When Si: silicon with 2 Na and 1 H added, and 1 Si removed, in charge state −1, structure f332b5 is calculated with PBEsol, the E − E_start is -0.77 eV.